We ran r2SCAN ΔSCF on r2SCAN+rVV10 geometries on an F atom (in C4HF6; bonded to C; F-C 1.31 Å; one of 2 alike) of reacted hexafluorobutadiene (turned into C4HF6 (with H from the slab, on Ru)) on Ru(0001) surface with a monolayer of hydrogen adsorbed at fcc hollow sites (coverage 0.99 per nm²) (remark: not checked against measurements; other products may be lower) and found that its core-level F 1s binding-energy shift (relative to F bonded to C in gaseous C4F6, 1.31 Å from its heavy neighbour, after adding the adsorbate-free surface's work function) is -2.16 eV, its initial-state part of the F 1s shift (relative to F bonded to C in gaseous C4F6, 1.31 Å from its heavy neighbour, after adding the adsorbate-free surface's work function) is -0.05 eV and its final-state (screening) part of the F 1s shift (relative to F bonded to C in gaseous C4F6, 1.31 Å from its heavy neighbour, after adding the adsorbate-free surface's work function) is -2.11 eV. We ran r2SCAN+rVV10 on a surface Al atom (bonded to 6 O; 1.7 Å below the surface's top heavy atom; one of 10 alike) of clean α-Al2O3(1-102) and found that its shortest bond length Al-O is 1.87 Å and its longest bond length Al-O is 2.02 Å. When the reaction FeI2(CO)(g) + e⁻ → FeI(CO)⁺(g) + I⁻(g) + e⁻ is calculated with B2GP-PLYP-D3(BJ)//ωB97X-D3(BJ) (remark: not checked against measurements), the thermochemical threshold energy at 0 K is 7.38 eV. When the oxidation of the Ge–H bond in the germanium cluster model Ge(GeH3)2F-H by HO2⁻ in water (3 further explicit waters, etchant at 1 mol/L, multistep oxidation) is calculated with PBE0-D3(BJ)/SMD//B3LYP-D4 (remark: this method missed its lab check; no saddle was found, so a constrained structure stands in for it), the Gibbs energy of the first transition state relative to the separated reactants (Ge-O forms, 25 °C) is 19.3 kJ/mol. When an O atom (neighbours Ga at 1.83 Å (which has 4 O), Zn at 1.99 Å (4 O), Zn at 2.08 Å (5 O), Ga at 2.21 Å (5 O)) in a-InGaZnO (In:Ga:Zn = 1:3:6) (defect-free, quenched sample 2) is calculated with LAK ΔSCF on r2SCAN geometries (remark: not checked against measurements; a learned potential made the glass), the core-level O 1s binding-energy shift (relative to its element's mean in the defect-free film) is 0.11 eV. We ran HSE06 on r2SCAN+rVV10 geometries on polar orthorhombic (Pca21) ZrO2 with Sc on 12.5% of the cation sites and Ta on 12.5% of the cation sites (stress-free, one quasi-random Zr24Sc4Ta4O64 cell, uniform polarization reversal with the polar and spacer layers swapping roles) (remark: not checked against measurements; may be too low, as this method's own top may lie elsewhere; another path to the same state is lower) and found that its switching barrier is 33.4 meV per formula unit. We ran DFT-LDA on wurtzite AlN with 33.3% In on the cation sublattice ((0001) film at +2% biaxial strain, one quasi-random Al32In16N48 cell) (remark: the same calculation in r2SCAN+rVV10 missed its lab check) and found that its optical permittivity perpendicular to c is 5.44 and its optical permittivity along c is 5.64. We ran LAK on r2SCAN geometries on a Ga atom (bonded to 4 O; 3.85 Å from the defect) at an O vacancy (charge 0; the missing O was bonded to 1 In and 3 Zn; nearest metals Zn at 1.5 Å, Zn at 1.7 Å, In at 1.9 Å, Zn at 2.5 Å and Zn at 3.6 Å) in a-InGaZnO (In:Ga:Zn = 1:1:4) (remark: such values missed their lab check; a learned potential made the glass) and found that its quadrupole coupling C_Q of ⁷¹Ga is -16.2 MHz. When the reaction N(CH3)2* → CH3NCH2* + H* on Si-terminated hexagonal MoSi2(10-11) is calculated with optB88-vdW//rev-vdW-DF2 (remark: not checked against measurements), the reaction energy (each species adsorbed separately) is -0.16 eV. We ran LAK ΔSCF on r2SCAN geometries on an O atom (neighbours Ga at 1.93 Å (which has 3 O), In at 2.07 Å (4 O), In at 2.09 Å (5 O), Zn at 2.21 Å (5 O); 2.95 Å from the defect) at an O vacancy holding one H (charge +1; as H on metal; the missing O was bonded to 1 In, 1 Ga and 1 Zn; nearest metals Ga at 1.9 Å, Zn at 2.3 Å, In at 2.6 Å, Zn at 3.0 Å and In at 3.5 Å) in a-InGaZnO (In:Ga:Zn = 4:2:3) (remark: not checked against measurements; a learned potential made the glass; without the cell's charged background, about 0.2 eV higher per unit of positive charge) and found that its core-level O 1s binding-energy shift (relative to its element's mean in the defect-free film) is 0.48 eV. When the etch step (*O)3Si(OH) + H3PO4(g) → (*O)2Si(OH)(OPO(OH)2) + *OH (H3PO4 breaking the Si-O back bond) on amorphous SiO2 with 4.1 OH per nm² (at the Si that starts bonded to O at 1.59, O at 1.62, O at 1.64 and O at 1.65 Å, whose 1.65 Å bond breaks, 1.45 nm² cell) is calculated with RPBE//r2SCAN+rVV10 (remark: r2SCAN+rVV10 missed its lab check on barriers; a higher saddle may lie on the way; one patch of a glass that a learned potential made; one site of one small amorphous model; the surface is metastable, as it has a lower form), the activation barrier (from the adsorbed state) is 0.92 eV, the transition-state energy (relative to the separated reactants) is 0.64 eV and the reverse barrier is 1.45 eV. When Si-substituted Pca2₁ HfO2, 6.25% of cation sites ((001) film at +1% biaxial strain, one quasi-random Hf30Si2O64 cell) is calculated with r2SCAN+rVV10 (remark: the polar phase is strongly distorted), the effective coordination number of Si is 4.9, the mean bond length of Si is 1.758 Å, the effective coordination number of Hf is 6.3, the mean bond length of Hf is 2.117 Å, the effective coordination number of O is 3.0 and the mean bond length of O is 2.074 Å. When the reaction Y* + 3 F* + SiCl4(g) → Y vacancy + YF2Cl(g) + SiFCl3(g) at a top Y atom (originally bonded to 8 F) on YF3(010) (1.66 nm² cell) is calculated with rev-vdW-DF2//r2SCAN+rVV10 (remark: r2SCAN+rVV10 missed its lab check on which materials etch), the overall reaction energy per atom removed is 5.19 eV. We ran r²SCAN on an In atom (bonded to 6 O at 2.10 to 2.39 Å) in amorphous InGaZnO4 of low density (5.24 g/cm³) (defect-free, quenched sample 7) (remark: such values missed their lab check, which had only other elements; a learned potential made the glass) and found that its quadrupole coupling C_Q of ¹¹⁵In is 140 MHz and its field-gradient asymmetry η is 0.33. We ran DD-RSH-CAM on a substitutional C impurity at the Si site in β-silicon nitride (remark: a charge may not be stable) and found that its zero phonon line (hole capture at charge -1) is 4.87 eV, its relaxation energy (hole capture at charge -1) is 1.60 eV, its mean phonon energy (hole capture at charge -1) is 72 meV, its lower bound on the Huang Rhys factor (hole capture at charge -1) is 22.2, its classical barrier to nonradiative capture (hole capture at charge -1) is 1.68 eV and its emission peak if radiative (hole capture at charge -1) is 3.27 eV. We ran harmonic transition-state theory on r2SCAN+rVV10//rev-vdW-DF2 on the surface reaction AlH2(CH2CHCH2)_ads → AlH(CH2CHCH2)_ads + H_ads on IrAl(110), Al/Ir termination (remark: the same calculation in rev-vdW-DF2 missed its lab check on barriers) and found that its log10 of the backward rate constant in s⁻¹ (300 °C, per site at unit coverages) is 11.2 and its log10 of the reaction probability per collision from the gas (300 °C) is 0.0.